Simulation summary

intermetallic Zr3NbZn2 (Cmmm, No. 65) by r²SCAN → ω_p 2.51 eV, Fermi velocity v_F (rms) 2.17 ×10⁵ m/s, ρ_0 × λ 18.1 ×10⁻¹⁶ Ω m², minimum plasma frequency 2.44 eV, largest principal value of ω_p 2.61 eV, resistivity scaling figure of merit ρλ for the best axis 17.0 ×10⁻¹⁶ Ω m²
YNaGeO4 (Pnma, No. 62) by r²SCAN → electron effective mass along [100] 0.44 mₑ, electron m* (∥ c) 0.47 mₑ, m_e*[010] 0.48 mₑ
intermetallic La2MgAl (Imm2, No. 44) by r²SCAN → magnetisation μ_0M 0.023 T, Fermi-level spin polarization -19 %
SnI4 (stannic iodide) (P-43m, No. 215) by r2SCAN+rVV10 → tin 5s occupation number per atom 1.3, normalized first moment of the occupied Sn 5s projected density of states about the VBM -7.73 eV, tin 5p occupation number per atom 2.1, iodine 5p occupation number per atom 5.2, normalized first moment of the occupied I 5p projected density of states about the VBM -1.28 eV
intermetallic Ba2PtAu3In4 (P-4m2, No. 115) by r²SCAN → real dielectric function ε_1(633 nm) -13, imaginary dielectric function ε_2(633 nm) 15
nickel chromium telluride (NiCrTe3) (R-3, No. 148) by r²SCAN → DOS at E_F with SOC 0.35 per eV per atom
iron gallium silicide (Fe6GaSi) (P4/mmm, No. 123) by r²SCAN → Fermi-level DOS projected onto Fe 3d orbitals (per eV per Fe atom) 0.38, Fermi-level DOS projected onto Ga 4s orbitals (per eV per Ga atom) 0.018, Fermi-level DOS projected onto Ga 4p orbitals (per eV per Ga atom) 0.32, Fermi-level DOS projected onto Si 3p orbitals (per eV per Si atom) 0.41
barium copper germanide (BaCu9Ge4) (I4/mcm, No. 140) by r²SCAN → enthalpy of formation -0.2 eV/atom
intermetallic Zr2Ir3Sn2 (R3m, No. 160) by r²SCAN → magnetization M 0.1 μ_B/atom
NH4AlBr4 (I41/a) by r2SCAN + spin-orbit coupling → valence-band spin splitting 0.00 meV, k-linear spin-splitting coefficient of the valence band 0.00 eV Å, conduction band spin-splitting energy 0.00 meV, conduction-band spin-splitting coefficient α 0.00 eV Å
intermetallic CoRuGaAl (F-43m, No. 216) by r²SCAN → magnetization M 0.0 μ_B/atom
KPO3 (P21/c) by r2SCAN + spin-orbit coupling → valence-band spin splitting 0.00 meV, k-linear spin-splitting coefficient of the valence band 0.00 eV Å, conduction band spin-splitting energy 0.00 meV, conduction-band spin-splitting coefficient α 0.00 eV Å
Ni5GeSb (P4/mmm, No. 123) by r²SCAN → DOS at E_F with SOC 0.55 per eV per atom
intermetallic CaMg8Rh4 (I4/mmm, No. 139) by r²SCAN → mean Bader basin volume V_Bader of Ca 14.8 Å³, mean Bader basin volume V_Bader of Mg 8.0 Å³, mean Bader basin volume V_Bader of Rh 40.3 Å³
BaCaFeN2 (C2/m) by r²SCAN → elastic constant C44 23.0 GPa, elastic constant C55 21.4 GPa, elastic constant C66 24.0 GPa, elastic constant C15 -2.7 GPa, elastic constant C25 -5.2 GPa, elastic constant C35 2.3 GPa
titanium nickel silicide (Ti2NiSi2) (C2/m, No. 12) by r²SCAN → elastic constant C46 11.4 GPa
La2Li2Sb2O (I4/mmm, No. 139) by r²SCAN → atomic volume 24 Å³ per atom
Ti3C2Sb (P63/mmc) by r²SCAN → average Bader charge of Ti 1.61 e, average Bader charge of C -1.97 e, average Bader charge of Sb -0.88 e
sodium barium lead bromide (Na2BaPbBr6) (R3, No. 146) by r2SCAN+rVV10 → normalized first moment of the occupied Br 4p projected density of states about the VBM -1.29 eV
ordered KSbSe1.5S0.5 (P1, No. 1) by r2SCAN + spin-orbit coupling → valence-band spin splitting 2 meV, k-linear spin-splitting coefficient of the valence band 0.10 eV Å, conduction band spin-splitting energy 15 meV
pyrochlore Ni2Hg2SF6 by r2SCAN+U → fluorine 2p occupation number per atom 5.8, normalized first moment of the occupied F 2p projected density of states about the VBM -2.91 eV
Fr2KEuF6 (Fm-3m) by r²SCAN → magnetisation μ_0M 0.32 T
Ca3Ag8Zn (R3m) by r²SCAN → Fermi-level DOS projected onto Ca 3d orbitals (per eV per Ca atom) 0.53, Fermi-level DOS projected onto Ag 4d orbitals (per eV per Ag atom) 0.049, Fermi-level DOS projected onto Zn 3d orbitals (per eV per Zn atom) 0.003
praseodymium chromium boride (PrCrB4) (Pbam, No. 55) by r²SCAN → elastic constant C44 198 GPa, elastic constant C55 197 GPa, elastic constant C66 173 GPa
intermetallic MgPd14Sn (P4/mmm, No. 123), Sn-119 Mossbauer data by r²SCAN → δ(Sn) relative to CaSnO3 or SnO2 1.41 mm/s, Sn quadrupole splitting 0.15 mm/s, V_zz at the Sn nucleus -1.77 ×10²¹ V/m², asymmetry parameter η of the Sn EFG tensor 0.00
lanthanum magnesium zinc germanide (LaMgZn2Ge2) (P-3m1, No. 164) by r²SCAN → ω_p 5.23 eV, Fermi velocity v_F (rms) 8.60 ×10⁵ m/s, ρ_0 × λ 16.1 ×10⁻¹⁶ Ω m², minimum plasma frequency 3.28 eV, largest principal value of ω_p 5.97 eV, resistivity scaling figure of merit ρλ for the best axis 12.6 ×10⁻¹⁶ Ω m²
YGa2Sb (P4/mmm) by r²SCAN → (ρλ)_max (worst transport axis) 16.4 ×10⁻¹⁶ Ω m²
Ni8PdS8 (Fm-3m) by r²SCAN → atomic volume 15 Å³ per atom
manganese tungsten molybdenum oxide (MnWMoO6) (Pc, No. 7) by r2SCAN+U → Curie temperature 101 K, mean-field estimate of the ordering temperature 154 K, T_CW -48 K, spin-wave bandwidth 52 meV, spin-wave stiffness coefficient 102 meV Å², exchange stiffness constant 1.2 pJ/m
NiCaP2O7 (P-1, No. 2) by r2SCAN+U → bulk/shear modulus ratio 1.79, longitudinal speed of sound 6.44 km s⁻¹, transverse acoustic velocity 3.65 km s⁻¹, mean sound speed 4.05 km s⁻¹, Debye temperature T_D 538 K, κ_min 1.5 W m-1 K-1
CoNa5O2S (P4/mmm, No. 123) by r²SCAN → cobalt 3d occupation number per atom 7.5, normalized first moment of the occupied Co 3d projected density of states about the VBM -1.79 eV, oxygen 2p occupation number per atom 5.3, normalized first moment of the occupied O 2p projected density of states about the VBM -4.12 eV, sulfur 3p occupation number per atom 5.4, normalized first moment of the occupied S 3p projected density of states about the VBM -2.47 eV
intermetallic HfTiSn (P4/nmm, No. 129) by r²SCAN → tin 5p occupation number per atom 3.2, centre of gravity of the occupied Sn 5p states with respect to the Fermi energy -2.95 eV